Computed values

- amorphous InGaZnO4, H atom (neighbours Ga at 1.53 Å (which has 3 O), In at 2.28 Å (4 O); nearest O at 2.52 and 2.67 Å) at an O vacancy holding one H (charge -1; as H on metal; the missing O was bonded to 1 In, 1 Ga and 1 Zn; nearest metals In at 1.9 Å, Ga at 2.1 Å, Zn at 2.1 Å, Ga at 2.8 Å and Ga at 3.2 Å): r2SCAN (remark: such values missed their lab check, which had only other elements; a learned potential made the glass; it may ionize in a larger cell; metals trap two of the electrons, and in HSE06 such forms are almost never as stable as charge +1) ²H quadrupole coupling C_Q (eQV_zz/h) 0.087 MHz, EFG asymmetry parameter η 0.01